Computed values

HSE gives tetragonal CdGeMgO$_{4}$ in P4$_{1}$22 (carriers: electrons) an electron mass in HSE06, in the lightest direction of 0.30 mₑ, an electron mass in HSE06, in the heaviest direction of 0.31 mₑ, a density-of-states mass of the electrons in HSE06 of 0.30 mₑ, an assured density-of-states mass of the electrons in HSE06 of 0.30 mₑ, a complexity factor of the electrons in HSE06 of 1 and an assured complexity factor of the electrons in HSE06 of 1.
r²SCAN gives tetragonal AlN$_{16}$ScZr$_{12}$ in P4/mmm a contrast of the reflectance between polarisations at 555 nm of 2 points.